Computed values

Ba2IrCu [R3m]
functional: optB88-vdW
lowest zone-center optical phonon frequency (negative if imaginary): 60.55 cm^-1

In2Al3Sb5 [R3m]
functional: PET-MAD-S 1.6 (machine-learned potential)
formation enthalpy: -0.24 eV per atom

PtSeSO8 [Cm], +1.6% biaxial strain in the (010) plane
functional: HSE06+D3(BJ)
calculated lowest direct band-gap energy E_dir: 3.659 eV

HgGa2Se2 [R-3m]
functional: PET-OMAD-S (machine-learned potential)
remark: doubtful: it relaxed to a cell whose proportions differ from the given one's by over 8%
lowest zone-center optical phonon frequency (negative if imaginary): 16.14 cm^-1

ZrHfSe4 [P2/m]
functional: rVV10
calculated band gap Eg: 0.29 eV

Ti2MnVPt4 [Cmmm]
functional: DFT-PBEsol
remark: doubtful
polycrystalline longitudinal elastic wave velocity vl: 5.138 km/s
polycrystalline shear wave velocity: 2.840 km/s
Debye temperature (elastic): 387.9 K

IrSnTe4 [C2/m], uniaxially strained by +4.5% along [001]
functional: PET-OMAD-S (machine-learned potential)
lowest zone-center optical phonon frequency (negative if imaginary): 54.81 cm^-1

SrSbBiO6 [P312], uniaxially strained by -1.5% along [11-20]
functional: r2SCAN0
calculated band gap Eg: 4.38 eV

Ti2Te [I4/mmm]
functional: AM05
density of electronic states g(E) within roughly 0.2 eV on either side of the Fermi level: 0.738 states/eV per atom
Fermi velocity averaged over the Fermi surface: 3.972 10⁵ m/s

B12SiC [R3m]
functional: DFT-HSE06
remark: doubtful: the cell and its end members may not have kept one structure
ΔH_mix relative to B6C (R-3m) and B6Si (R-3m): 16.92 meV atom⁻¹

SnGe3STe3 [Pm]
functional: DFT-HSE06
calculated band gap Eg: 0.33 eV

BaSrAg2Ga2 [P-3m1]
functional: DFT-PBEsol
formation enthalpy: -0.32 eV per atom

InAl2P2As [I-4m2]
functional: SG4
static εr: 11.9

ZrRhPdAu [Pmmm]
functional: DFT-HSE06
calculated band gap Eg: 0.00 eV

Y2Sc2AlN5 [Immm]
functional: DFT-PBEsol
compression modulus: 189 GPa

Sr2SeI2 [P-3m1]
functional: PET-OMAD-S+D3(BJ) (machine-learned potential)
GH: 12.33 GPa
isotropic Young's modulus in the Voigt–Reuss–Hill (VRH) scheme: 31.69 GPa
c11: 44.57 GPa
c12: 16.13 GPa
c13: 16.25 GPa
c33: 35.82 GPa

Ta3Ag [Pm-3n]
functional: SevenNet-l3i5 (machine-learned potential)
lowest zone-center optical phonon frequency (negative if imaginary): 24.01 cm^-1

Ba2Pt2ZnCd [C2/m]
functional: PET-MAD-S 1.6 (machine-learned potential)
formation enthalpy: -0.72 eV per atom

Pb2CdSnTe4 [R-3m]
functional: DFT-HSE06
calculated lowest direct band-gap energy E_dir: 0.945 eV

Sc2SiTe [R-3m]
functional: TPSS
remark: doubtful: it includes the strain energy of another functional's geometry
formation enthalpy: -1.00 eV per atom

CdMg4SSe4 [I-4m2]
functional: DFT-r2SCAN
remark: doubtful
reciprocal of the direction-averaged inverse hole effective mass: 0.673 mₑ

IrPdO4 [Cmmm], (001)-plane biaxial strain: +2.25%, cell clamped out of plane
functional: M06-SX
net spin moment: 0.18 Bohr magnetons per atom

LaAuOSe [P4/nmm]
functional: vdW-DF-C09
atomic volume: 19.3 A^3/atom

CaSc2Au3 [P4/mmm], on the lattice of CaY2Au3
functional: HISS
density of electronic states g(E) within roughly 0.2 eV on either side of the Fermi level: 0.569 states/eV per atom